Relaxed structures from a DFT study of interstitial C near the interface of Al2O3 on 4H-SiC(0001)

They can include metastable forms and reference structures, such as a clean host or a free molecule. Learned potentials proposed many of the starting structures, and made any amorphous part.

A periodic cell (Al50C76H4O81Si75, charge -1, net moment 1 μB), relaxed in HSE06:
286
Lattice="11.0974 0 0 -0.4268 11.0892 0 0.2194 0.2714 24.2736" pbc="T T T"
C 8.186 0.774 0.131
C 0.059 0.029 0.25
C 10.335 3.074 0.2
C 7.319 3.729 0.221
C 4.306 4.438 0.187
C 6.496 6.645 0.231
C 0.44 8.198 0.219
C 5.588 9.612 0.207
C 5.19 1.498 0.335
C 2.267 2.316 0.304
C 3.436 7.51 0.3
C 8.664 8.886 0.274
C 2.611 10.458 0.327
C 1.307 5.223 0.372
C 9.472 5.964 0.436
Si 6.5 0.244 0.82
Si 0.487 1.808 0.782
Si 8.618 2.504 0.783
Si 4.75 6.183 0.777
Si 6.894 8.384 0.817
Si 5.619 3.261 0.856
Si 7.74 5.433 0.905
Si 1.705 7.004 0.873
Si 3.93 9.193 0.941
Si 0.886 9.877 0.9
Si 9.008 10.656 0.861
Si 3.499 1.056 1.006
Si 2.654 4.035 0.974
Si 9.92 7.687 0.995
Si 10.72 4.722 1.053
C 6.477 0.279 2.738
C 0.506 1.773 2.72
C 8.61 2.505 2.721
C 4.743 6.21 2.717
C 6.905 8.419 2.735
C 3.486 1.045 2.844
C 5.611 3.254 2.76
C 2.626 4.001 2.831
C 7.739 5.455 2.793
C 1.756 6.95 2.782
C 3.9 9.185 2.808
C 0.923 9.905 2.791
C 9.026 10.644 2.761
C 10.726 4.721 2.883
C 9.888 7.687 2.853
Si 1.762 0.541 3.409
Si 9.884 1.284 3.371
Si 6.903 2.012 3.366
Si 3.92 2.776 3.437
Si 0.919 3.482 3.434
Si 9.004 4.216 3.428
Si 6.025 4.982 3.392
Si 3.051 5.738 3.41
Si 8.166 7.186 3.412
Si 5.19 7.928 3.377
Si 2.193 8.671 3.422
Si 10.306 9.422 3.421
Si 7.322 10.143 3.385
Si 4.353 10.894 3.426
Si 0.067 6.459 3.462
C 1.763 0.542 5.301
C 9.879 1.288 5.281
C 6.888 2.016 5.276
C 3.908 2.765 5.319
C 0.917 3.488 5.319
C 9.011 4.23 5.316
C 6.025 4.982 5.29
C 3.048 5.724 5.306
C 0.063 6.454 5.337
C 8.162 7.194 5.304
C 5.181 7.93 5.282
C 2.193 8.67 5.313
C 10.302 9.422 5.307
C 7.314 10.147 5.284
C 4.332 10.893 5.309
Si 6.465 0.291 5.915
Si 3.472 1.035 5.923
Si 0.485 1.768 5.93
Si 8.587 2.507 5.921
Si 5.619 3.257 5.92
Si 2.623 3.996 5.934
Si 10.726 4.723 5.937
Si 7.733 5.47 5.925
Si 4.754 6.213 5.927
Si 1.769 6.947 5.946
Si 9.871 7.694 5.927
Si 6.883 8.426 5.921
Si 3.903 9.163 5.926
Si 0.913 9.904 5.928
Si 9.018 10.652 5.913
C 6.451 0.29 7.798
C 3.467 1.036 7.805
C 0.484 1.767 7.813
C 8.575 2.51 7.812
C 5.615 3.261 7.807
C 2.619 3.994 7.821
C 10.723 4.724 7.82
C 7.738 5.475 7.807
C 4.751 6.212 7.816
C 1.764 6.938 7.828
C 9.869 7.696 7.802
C 6.875 8.428 7.806
C 3.895 9.166 7.817
C 0.913 9.896 7.81
C 9.011 10.653 7.797
Si 8.145 0.782 8.436
Si 5.179 1.533 8.423
Si 2.195 2.268 8.444
Si 10.286 2.993 8.431
Si 4.331 4.485 8.445
Si 9.443 5.976 8.441
Si 0.478 8.168 8.446
Si 8.582 8.925 8.433
Si 2.614 10.403 8.446
Si 10.727 11.124 8.43
Si 7.313 3.767 8.462
Si 1.332 5.214 8.463
Si 6.462 6.701 8.453
Si 3.469 7.441 8.455
Si 5.601 9.657 8.458
C 8.119 0.777 10.327
C 5.172 1.546 10.29
C 10.269 2.978 10.306
C 4.327 4.48 10.341
C 9.454 5.993 10.31
C 6.463 6.7 10.333
C 3.457 7.438 10.348
C 0.482 8.155 10.334
C 8.573 8.933 10.305
C 2.608 10.414 10.342
C 10.727 11.11 10.31
C 2.196 2.274 10.351
C 7.314 3.789 10.383
C 1.324 5.196 10.369
C 5.588 9.654 10.36
Si 3.484 1.052 10.946
Si 0.471 1.756 10.894
Si 8.555 2.495 10.897
Si 5.61 3.253 10.946
Si 10.679 4.715 10.943
Si 4.763 6.215 10.943
Si 0.907 9.873 10.94
Si 8.997 10.649 10.902
Si 6.403 0.296 10.973
Si 2.623 3.995 10.954
Si 7.781 5.542 11.034
Si 1.752 6.916 10.964
Si 9.855 7.716 10.95
Si 6.875 8.419 10.988
Si 3.879 9.163 10.953
H 0.489 1.719 12.369
H 4.738 6.19 12.432
O 10.538 4.631 12.521
O 9.066 10.726 12.532
O 6.183 0.384 12.602
O 3.612 1.13 12.614
O 8.439 2.421 12.555
O 5.573 3.151 12.619
O 2.771 4.004 12.632
O 1.83 6.874 12.62
O 9.744 7.891 12.597
O 6.913 8.295 12.583
O 3.769 9.261 12.594
O 0.888 9.676 12.579
O 7.978 5.725 12.655
Al 4.261 10.833 13.494
Al 3.947 2.829 13.597
Al 8.103 7.43 13.551
Al 6.887 2.313 13.727
Al 9.341 4.067 13.679
Al 2.007 8.474 13.665
Al 10.177 9.413 13.679
Al 9.553 1.022 13.756
Al 2.557 5.389 13.951
O 10.311 2.594 14.164
O 10.495 11.107 14.376
O 7.937 1.004 14.59
O 7.705 3.751 14.556
O 8.714 8.889 14.607
O 2.711 10.135 14.56
O 5.04 1.834 14.659
O 2.896 7.057 14.709
O 0.469 8.717 14.737
O 2.03 1.701 14.822
O 3.879 4.316 14.773
Al 1.113 11.064 14.828
O 1.233 4.557 14.938
Al 0.697 2.808 15.075
O 9.73 5.202 15.055
O 5.199 10.321 15.052
O 7.602 6.825 15.222
Al 7.869 5.129 15.7
Al 6.627 11.165 15.758
Al 0.114 5.51 15.95
Al 3.855 9.579 16.015
Al 8.155 8.388 16.219
Al 4.653 1.436 16.347
Al 4.365 4.352 16.478
Al 2.846 7.159 16.471
O 0.977 6.891 16.603
Al 0.388 8.627 16.574
O 0.596 10.635 16.554
O 11.007 2.409 16.668
O 6.169 4.361 16.694
O 4.538 7.995 16.834
O 2.316 8.868 16.786
O 6.346 1.364 16.856
O 7.368 10.023 16.875
O 3.514 11.059 16.955
O 9.72 8.46 17.139
O 4.003 2.781 17.303
O 8.773 5.055 17.295
O 3.214 5.549 17.261
Al 0.285 0.911 17.509
Al 6.83 2.941 17.616
O 0.253 4.763 17.601
Al 9.94 3.599 17.685
O 7.303 7.457 17.709
Al 1.973 10.444 17.789
O 8.499 2.536 17.86
O 1.908 1.07 18.225
Al 5.647 7.809 18.206
Al 1.8 5.235 18.382
Al 8.625 6.453 18.358
O 10.113 0.236 18.517
O 0.597 9.082 18.611
Al 7.168 10.343 18.658
Al 3.197 2.101 18.889
O 5.597 9.497 18.915
Al 9.93 8.993 18.987
O 2.23 3.654 19.179
O 2.781 9.945 19.25
O 10.326 2.929 19.309
O 6.261 3.489 19.309
O 4.802 1.194 19.427
Al 9.163 1.519 19.36
O 9.844 7.192 19.39
O 7.429 0.846 19.529
O 5.383 6.478 19.515
O 8.226 9.319 19.578
O 1.707 6.517 19.667
Al 4.345 10.503 19.666
O 8.151 5.509 19.778
Al 1.818 8.47 19.827
Al 6.496 5.125 19.946
Al 0.77 3.081 20.075
Al 6.108 2.053 20.375
O 2.685 1.322 20.658
O 3.392 8.158 20.664
C 1.289 1.393 20.775
Al 9.46 6.292 20.927
Al 4.446 6.908 21.044
O 10.177 9.561 20.986
O 9.587 1.07 21.175
O 0.564 4.414 21.163
Al 1.506 5.919 21.431
Al 8.475 9.157 21.397
Al 10.684 11.254 21.441
O 1.382 9.139 21.512
O 4.497 10.391 21.462
O 3.452 5.5 21.607
O 8.247 7.38 21.649
O 4.767 2.662 21.652
O 7.339 2.355 21.768
O 6.436 5.149 21.79
O 11.021 6.914 21.768
O 5.726 7.887 21.876
O 7.243 10.347 21.967
O 9.224 4.758 22.066
Al 3.019 9.353 22.073
Al 3.542 1.405 22.176
Al 8.296 0.921 22.375
Al 7.67 3.962 22.522
Al -0.036 8.625 22.522
Al 5.733 9.599 22.51
Al 4.065 4.108 22.593
Al 6.891 6.785 22.567
Al 10.831 4.299 22.742
O 2.811 2.742 23.137
O 2.843 10.95 23.128
O -0.13 11.089 23.134
O 1.26 5.27 23.233
O 3.547 8.091 23.173
O 9.274 9.036 23.152
H 5.458 1.8 23.515
H 9.738 6.314 23.624

A periodic cell (Al50C76H4O81Si75, charge -1, net moment 1 μB), relaxed in HSE06:
286
Lattice="11.0974 0 0 -0.4268 11.0892 0 0.2194 0.2714 24.2736" pbc="T T T"
C 8.18 0.78 0.115
C 10.327 3.075 0.23
C 7.31 3.731 0.223
C 4.279 4.42 0.161
C 6.492 6.646 0.237
C 0.439 8.191 0.206
C 5.586 9.605 0.202
C 0.1 0.091 0.281
C 5.178 1.496 0.304
C 2.241 2.298 0.338
C 3.437 7.49 0.301
C 8.688 8.915 0.257
C 1.292 5.217 0.38
C 9.463 5.966 0.44
C 2.596 10.417 0.353
Si 6.486 0.248 0.798
Si 8.603 2.508 0.787
Si 5.6 3.253 0.831
Si 4.742 6.163 0.768
Si 6.899 8.389 0.799
Si 9.013 10.678 0.829
Si 0.469 1.848 0.891
Si 7.73 5.432 0.909
Si 1.707 6.994 0.876
Si 3.933 9.173 0.942
Si 0.88 9.86 0.92
Si 3.51 1.042 0.991
Si 2.647 4.032 0.975
Si 9.916 7.689 0.986
Si 10.711 4.729 1.068
C 6.471 0.285 2.724
C 8.601 2.509 2.726
C 5.601 3.253 2.748
C 4.74 6.207 2.712
C 6.912 8.426 2.721
C 9.037 10.664 2.74
C 3.478 1.042 2.836
C 0.499 1.795 2.779
C 2.619 4.004 2.834
C 7.733 5.457 2.797
C 1.75 6.954 2.784
C 9.881 7.695 2.846
C 3.898 9.183 2.807
C 0.907 9.908 2.799
C 10.718 4.729 2.897
Si 1.76 0.545 3.421
Si 9.871 1.295 3.391
Si 6.891 2.016 3.361
Si 3.914 2.775 3.433
Si 8.995 4.221 3.436
Si 6.018 4.978 3.388
Si 3.049 5.74 3.411
Si 8.161 7.189 3.41
Si 5.192 7.928 3.369
Si 2.189 8.673 3.424
Si 10.295 9.428 3.424
Si 7.323 10.153 3.367
Si 4.349 10.895 3.42
Si 0.917 3.503 3.461
Si 0.06 6.468 3.465
C 1.759 0.544 5.307
C 9.871 1.292 5.292
C 6.882 2.02 5.273
C 3.902 2.768 5.318
C 0.914 3.499 5.336
C 9.006 4.234 5.322
C 6.02 4.983 5.289
C 3.044 5.729 5.307
C 0.057 6.462 5.34
C 8.158 7.197 5.303
C 5.181 7.933 5.276
C 2.189 8.674 5.313
C 10.294 9.428 5.308
C 7.313 10.153 5.272
C 4.329 10.896 5.304
Si 6.462 0.295 5.911
Si 3.471 1.038 5.925
Si 0.48 1.773 5.935
Si 8.578 2.513 5.927
Si 5.613 3.26 5.921
Si 2.622 4.002 5.941
Si 10.72 4.732 5.945
Si 7.727 5.473 5.927
Si 4.751 6.216 5.927
Si 1.765 6.951 5.948
Si 9.864 7.699 5.93
Si 6.88 8.432 5.917
Si 3.902 9.166 5.923
Si 0.907 9.907 5.931
Si 9.012 10.656 5.917
C 6.448 0.293 7.795
C 3.465 1.039 7.804
C 0.48 1.771 7.815
C 8.569 2.515 7.816
C 5.611 3.265 7.808
C 2.617 3.999 7.826
C 10.718 4.731 7.825
C 7.733 5.48 7.81
C 4.748 6.217 7.816
C 1.762 6.943 7.83
C 9.864 7.7 7.804
C 6.872 8.435 7.804
C 3.893 9.169 7.814
C 0.908 9.899 7.81
C 9.007 10.656 7.799
Si 8.142 0.785 8.437
Si 5.177 1.537 8.422
Si 2.191 2.272 8.444
Si 10.283 2.998 8.432
Si 4.329 4.49 8.45
Si 9.438 5.98 8.446
Si 0.474 8.172 8.448
Si 8.578 8.929 8.435
Si 2.611 10.405 8.444
Si 10.723 11.127 8.431
Si 7.307 3.772 8.468
Si 1.328 5.218 8.467
Si 6.458 6.708 8.454
Si 3.467 7.446 8.457
Si 5.598 9.663 8.459
C 8.119 0.779 10.327
C 5.169 1.548 10.288
C 2.192 2.277 10.347
C 10.268 2.982 10.306
C 4.324 4.484 10.346
C 9.45 5.996 10.314
C 6.459 6.706 10.333
C 3.455 7.445 10.35
C 0.479 8.158 10.335
C 8.571 8.936 10.307
C 2.605 10.415 10.336
C 10.726 11.113 10.311
C 7.308 3.792 10.39
C 1.319 5.2 10.374
C 5.586 9.662 10.364
Si 3.479 1.052 10.936
Si 0.469 1.759 10.893
Si 8.556 2.498 10.894
Si 10.673 4.718 10.949
Si 4.76 6.22 10.945
Si 0.906 9.876 10.941
Si 8.997 10.652 10.905
Si 6.403 0.305 10.974
Si 5.602 3.253 10.958
Si 2.62 3.997 10.956
Si 7.774 5.547 11.037
Si 1.75 6.921 10.966
Si 9.853 7.719 10.953
Si 6.873 8.425 10.991
Si 3.878 9.172 10.96
H 0.484 1.722 12.368
H 4.736 6.196 12.435
O 10.525 4.627 12.526
O 9.076 10.724 12.535
O 6.195 0.416 12.607
O 3.597 1.123 12.598
O 8.452 2.415 12.55
O 5.559 3.135 12.63
O 2.761 3.998 12.633
O 1.835 6.882 12.62
O 9.747 7.89 12.598
O 6.913 8.305 12.585
O 3.77 9.279 12.599
O 0.894 9.68 12.58
O 7.964 5.738 12.655
Al 4.267 10.87 13.521
Al 3.905 2.79 13.609
Al 8.098 7.43 13.553
Al 6.899 2.281 13.693
Al 9.341 4.048 13.691
Al 2.028 8.481 13.661
Al 10.189 9.404 13.685
Al 9.566 1.009 13.765
Al 2.569 5.381 13.951
O 10.318 2.582 14.178
O 10.509 11.098 14.385
O 7.7 3.733 14.539
O 7.945 0.989 14.582
O 4.982 1.748 14.645
O 8.72 8.882 14.608
O 2.724 10.14 14.569
O 2.915 7.05 14.705
O 0.486 8.711 14.738
O 2.048 1.712 14.788
O 3.873 4.286 14.774
Al 1.132 11.067 14.823
O 1.234 4.561 14.928
O 5.225 10.284 15.045
Al 0.712 2.81 15.071
O 9.721 5.179 15.073
O 7.603 6.817 15.224
Al 7.832 5.11 15.698
Al 6.635 11.152 15.756
Al 0.114 5.515 15.935
Al 3.883 9.56 16.015
Al 8.155 8.38 16.219
Al 4.649 1.427 16.363
Al 4.371 4.34 16.475
Al 2.864 7.148 16.466
O 6.177 4.346 16.645
O 0.992 6.883 16.599
Al 0.413 8.625 16.573
O 0.639 10.642 16.556
O 11.066 2.405 16.677
O 6.346 1.36 16.826
O 4.55 7.972 16.837
O 2.335 8.856 16.79
O 7.376 10.012 16.877
O 3.547 11.034 16.964
O 9.733 8.469 17.122
O 4.016 2.78 17.318
O 8.729 5.026 17.308
O 3.216 5.535 17.251
Al 0.344 0.911 17.52
Al 6.868 2.925 17.576
Al 9.932 3.59 17.644
O 0.228 4.767 17.583
O 8.537 2.472 17.742
O 7.298 7.455 17.716
Al 2.018 10.438 17.795
O 1.964 1.064 18.246
Al 5.637 7.79 18.229
Al 1.784 5.236 18.351
Al 8.596 6.427 18.367
O 10.2 0.248 18.564
O 0.604 9.063 18.603
Al 7.146 10.32 18.659
Al 3.229 2.125 18.938
Al 9.932 8.967 18.946
O 5.583 9.48 18.928
O 6.358 3.49 19.235
O 2.19 3.648 19.15
Al 9.132 1.51 19.294
O 10.256 2.962 19.305
O 2.791 9.934 19.274
O 9.829 7.181 19.382
O 7.46 0.818 19.478
O 4.797 1.201 19.451
O 5.363 6.451 19.529
O 1.668 6.492 19.644
O 8.244 9.316 19.568
Al 4.352 10.516 19.714
O 8.12 5.54 19.809
Al 1.817 8.447 19.813
Al 0.724 3.086 20.014
Al 6.469 5.094 19.976
Al 5.975 2.193 20.422
C 1.265 1.38 20.701
O 2.666 1.353 20.716
O 3.353 8.092 20.664
Al 9.435 6.285 20.925
O 10.195 9.561 20.976
Al 4.437 6.878 21.073
O 9.557 1.076 21.189
O 0.591 4.341 21.197
O 4.813 3.099 21.397
Al 1.52 5.877 21.411
Al 8.483 9.182 21.38
Al 10.603 11.248 21.371
O 1.378 9.15 21.512
O 4.496 10.278 21.473
O 3.37 5.533 21.64
O 11.028 6.875 21.741
O 8.314 7.427 21.733
O 7.294 2.357 21.769
O 6.503 5.211 21.808
O 5.74 7.868 21.869
O 7.238 10.337 21.962
O 9.227 4.745 22.069
Al 3.042 9.296 22.058
Al 8.231 0.932 22.353
Al 2.236 1.092 22.457
Al 7.643 3.968 22.522
Al 3.978 4.064 22.534
Al -0.011 8.534 22.491
Al 5.733 9.576 22.506
Al 6.916 6.799 22.578
Al 10.822 4.285 22.757
O 0.579 0.479 23.093
O 2.688 2.684 23.136
O 9.377 9.227 23.137
O 1.224 5.271 23.249
O 3.552 8.043 23.172
O 2.741 10.824 23.151
H 5.319 1.767 23.483
H 9.727 6.29 23.626

A periodic cell (Al50C76H4O81Si75, charge -2), relaxed in HSE06:
286
Lattice="11.0974 0 0 -0.4268 11.0892 0 0.2194 0.2714 24.2736" pbc="T T T"
C 0.094 0.067 0.139
C 8.173 0.781 0.1
C 4.288 4.434 0.145
C 7.303 3.727 0.238
C 6.502 6.646 0.221
C 0.441 8.208 0.194
C 8.682 8.909 0.236
C 5.595 9.605 0.206
C 5.184 1.498 0.308
C 2.276 2.302 0.28
C 10.293 3.083 0.276
C 1.278 5.191 0.297
C 3.443 7.505 0.28
C 2.588 10.45 0.282
C 9.456 5.974 0.424
Si 4.751 6.173 0.745
Si 6.489 0.249 0.792
Si 0.465 1.845 0.777
Si 8.603 2.509 0.794
Si 5.598 3.256 0.825
Si 1.7 6.985 0.807
Si 6.902 8.386 0.79
Si 9.019 10.678 0.777
Si 2.643 4.034 0.931
Si 7.736 5.432 0.898
Si 3.922 9.195 0.908
Si 0.885 9.88 0.867
Si 3.507 1.044 0.963
Si 10.693 4.723 1.017
Si 9.918 7.689 0.959
C 6.474 0.285 2.721
C 0.51 1.775 2.712
C 8.594 2.502 2.732
C 5.6 3.254 2.746
C 4.744 6.21 2.698
C 1.753 6.944 2.739
C 6.915 8.424 2.715
C 9.043 10.661 2.705
C 3.484 1.039 2.819
C 2.621 4.003 2.801
C 7.736 5.456 2.791
C 9.884 7.695 2.827
C 3.895 9.191 2.785
C 0.91 9.913 2.763
C 10.725 4.733 2.866
Si 5.19 7.932 3.349
Si 7.329 10.154 3.348
Si 1.765 0.543 3.389
Si 9.882 1.291 3.353
Si 6.89 2.015 3.358
Si 3.912 2.773 3.412
Si 0.915 3.493 3.411
Si 9.004 4.219 3.415
Si 6.02 4.98 3.377
Si 3.049 5.738 3.381
Si 0.065 6.463 3.435
Si 8.167 7.188 3.396
Si 2.187 8.671 3.383
Si 10.301 9.429 3.392
Si 4.35 10.897 3.405
C 1.763 0.543 5.286
C 9.878 1.289 5.269
C 6.88 2.018 5.274
C 3.903 2.768 5.305
C 0.917 3.494 5.305
C 9.011 4.233 5.309
C 6.023 4.983 5.284
C 3.046 5.728 5.289
C 0.063 6.463 5.32
C 8.162 7.197 5.294
C 5.181 7.933 5.267
C 2.189 8.672 5.287
C 10.298 9.428 5.287
C 7.318 10.153 5.262
C 4.331 10.894 5.296
Si 6.463 0.292 5.904
Si 3.472 1.038 5.911
Si 0.485 1.771 5.911
Si 8.583 2.509 5.909
Si 5.612 3.259 5.915
Si 2.623 4.001 5.921
Si 10.727 4.731 5.92
Si 7.732 5.473 5.915
Si 4.752 6.214 5.918
Si 1.768 6.951 5.928
Si 9.87 7.7 5.911
Si 6.883 8.431 5.906
Si 3.902 9.165 5.907
Si 0.91 9.906 5.907
Si 9.017 10.656 5.899
C 6.448 0.288 7.796
C 3.466 1.039 7.798
C 0.484 1.772 7.797
C 8.574 2.511 7.805
C 5.613 3.263 7.809
C 2.622 4 7.816
C 10.727 4.733 7.809
C 7.739 5.479 7.803
C 4.75 6.212 7.818
C 1.766 6.945 7.819
C 9.868 7.703 7.793
C 6.873 8.432 7.802
C 3.893 9.166 7.806
C 0.91 9.9 7.795
C 9.009 10.656 7.789
Si 8.141 0.781 8.433
Si 5.179 1.535 8.425
Si 2.192 2.275 8.433
Si 10.288 3 8.412
Si 9.446 5.982 8.433
Si 0.478 8.174 8.436
Si 8.581 8.929 8.428
Si 2.612 10.404 8.435
Si 10.725 11.129 8.415
Si 7.312 3.77 8.458
Si 4.331 4.483 8.46
Si 1.338 5.221 8.457
Si 6.463 6.702 8.452
Si 3.47 7.446 8.455
Si 5.595 9.656 8.46
C 8.111 0.776 10.333
C 5.167 1.544 10.296
C 2.188 2.281 10.34
C 10.275 2.99 10.286
C 9.463 6.002 10.307
C 6.468 6.696 10.341
C 0.483 8.166 10.328
C 8.574 8.939 10.308
C 2.603 10.414 10.332
C 10.722 11.119 10.3
C 7.321 3.79 10.378
C 4.331 4.471 10.373
C 1.334 5.206 10.368
C 3.459 7.443 10.353
C 5.579 9.648 10.373
Si 3.471 1.055 10.927
Si 0.465 1.765 10.879
Si 8.568 2.5 10.87
Si 10.693 4.724 10.931
Si 0.902 9.886 10.934
Si 8.997 10.658 10.906
Si 6.384 0.29 10.992
Si 5.624 3.238 10.997
Si 2.62 3.992 10.978
Si 7.794 5.538 11.031
Si 4.763 6.214 10.953
Si 1.752 6.929 10.97
Si 9.862 7.728 10.953
Si 6.877 8.418 10.992
Si 3.865 9.17 10.982
H 0.452 1.738 12.359
H 4.738 6.204 12.445
O 8.508 2.421 12.535
O 10.58 4.637 12.514
O 9.093 10.75 12.543
O 6.15 0.357 12.615
O 3.528 1.117 12.584
O 5.68 3.112 12.641
O 1.822 6.919 12.626
O 9.766 7.915 12.603
O 6.937 8.287 12.586
O 3.704 9.271 12.628
O 0.871 9.711 12.579
O 2.697 3.978 12.666
O 8.033 5.712 12.659
Al 7.001 2.405 13.648
Al 8.133 7.45 13.565
Al 2.086 8.542 13.638
Al 4.239 10.962 13.606
Al 9.356 4.18 13.68
Al 10.186 9.477 13.678
Al 9.553 1.081 13.758
Al 3.509 2.614 13.803
Al 2.538 5.371 13.986
O 10.258 2.665 14.24
O 10.48 11.179 14.424
O 7.911 1.048 14.571
O 7.731 3.804 14.551
O 8.752 8.895 14.619
O 2.736 10.197 14.609
O 4.72 1.604 14.699
O 2.004 1.782 14.685
O 2.907 7.041 14.721
O 3.76 4.206 14.848
O 0.523 8.915 14.792
Al 1.096 11.041 14.872
O 1.179 4.575 14.954
O 9.708 5.317 15.048
Al 0.656 2.841 15.107
O 5.223 10.289 15.112
O 7.574 6.862 15.224
Al 7.847 5.17 15.709
Al 6.627 11.189 15.764
Al 0.083 5.541 15.97
Al 3.873 9.586 16.076
Al 8.163 8.408 16.237
Al 4.611 1.417 16.45
Al 4.299 4.322 16.535
O 0.958 6.922 16.549
Al 2.84 7.146 16.489
Al 0.4 8.622 16.607
O 11.142 2.422 16.747
O 6.116 4.337 16.664
O 0.734 10.875 16.659
O 6.328 1.418 16.814
O 2.311 8.873 16.792
O 4.518 7.969 16.88
O 7.388 10.041 16.873
O 9.744 8.516 17.138
O 3.503 11.044 17.069
O 8.734 5.024 17.301
O 3.154 5.532 17.294
O 3.91 2.753 17.397
Al 6.891 2.959 17.584
O 0.215 4.815 17.617
Al 0.31 0.977 17.697
Al 9.979 3.599 17.749
O 7.309 7.44 17.723
O 8.56 2.499 17.795
Al 1.992 10.369 17.884
Al 5.641 7.766 18.253
Al 8.598 6.405 18.415
Al 1.744 5.239 18.47
O 0.629 9.094 18.595
O 9.723 11.288 18.609
Al 7.166 10.288 18.67
O 1.886 0.931 18.764
O 5.592 9.47 18.916
Al 9.949 8.938 19.003
Al 3.217 2.241 19.104
O 6.362 3.465 19.237
Al 9.092 1.497 19.331
O 10.388 2.814 19.307
O 2.174 3.694 19.277
O 2.831 9.903 19.304
O 7.403 0.797 19.442
O 9.876 7.137 19.374
O 5.396 6.427 19.544
O 4.666 1.194 19.575
O 1.721 6.598 19.635
O 8.229 9.247 19.568
Al 4.381 10.487 19.747
O 8.175 5.445 19.813
Al 1.873 8.438 19.849
Al 6.502 5.067 20.002
C 1.516 1.191 20.296
Al 0.75 3.031 20.312
Al 5.921 2.202 20.44
O 3.446 8.155 20.674
O 0.309 4.71 20.881
Al 9.615 6.142 20.949
O 10.197 9.575 20.913
O 9.483 1.043 21.129
Al 4.455 6.892 21.092
Al 10.619 11.318 21.134
O 4.673 3.185 21.222
Al 1.449 5.966 21.43
Al 8.504 9.105 21.385
O 1.415 9.119 21.491
O 4.546 10.315 21.499
O 3.34 5.596 21.66
O 8.381 7.323 21.683
O 7.204 2.311 21.79
O 6.519 5.156 21.821
O -0.043 6.997 21.801
O 5.801 7.834 21.864
O 7.252 10.279 21.957
O 0.633 2.55 22.063
O 9.249 4.617 22.113
Al 3.043 9.396 22.069
Al 8.207 0.883 22.34
Al 2.025 1.275 22.296
Al 7.666 3.921 22.548
Al 3.964 4.104 22.511
Al 0.001 8.655 22.491
Al 5.743 9.529 22.52
Al 6.983 6.757 22.558
Al 10.901 3.992 22.655
O 0.121 11.28 22.935
O 2.916 2.65 23.127
O 9.349 9.173 23.111
O 2.684 10.936 23.089
O 1.22 5.158 23.161
O 3.629 8.138 23.162
H 5.315 1.752 23.49
H 9.746 6.262 23.611
